Simulation summary

compound; case; method; remark; net Cu deposition per ALD cycle at 100 °C [atoms/nm²]; net Cu deposition per ALD cycle at 200 °C [atoms/nm²]; net Cu deposition per ALD cycle at 300 °C [atoms/nm²]; net Cu deposition per ALD cycle at 400 °C [atoms/nm²]
Cu grown by thermal ALD on Cu(111) from Cu(dmap)2/CH3CH(CH3)OH; doses: 10 Pa for 2 s then 100 Pa for 10 s, with 5 s purges, dmap: 1-dimethylamino-2-propoxide; a mean-field microkinetic model on optB88-vdW//rev-vdW-DF2 (worse than guessing on published processes); "this model missed its lab check; deposition by the precursor itself is probably false at low temperatures; the precursor already loosens a ligand as it lands; the model has no sink for the precursor's carbon, so any that stays limits growth; unlimited, CVD-like growth from an endless supply of gas"; 88; 8300; 120000; 120000